Computed values

one excess Al atom in methyl-terminated silicate glass (SiCOH) having 2 methyl groups per 3 Si atoms, +1 charge state, average over supercells; DFT-r2SCAN (remark: the glass is a bond-switching model; charge or spin leaves the guest in some cells); Al Bader charge, transition-state configuration of migration: 2.14 e; total spin moment at the transition state (TS) of the hop: 0 μ_B; NN distance of Al (migration transition state, TS): 1.56 Å; strain energy of the glass at the transition state of migration: 6.64 eV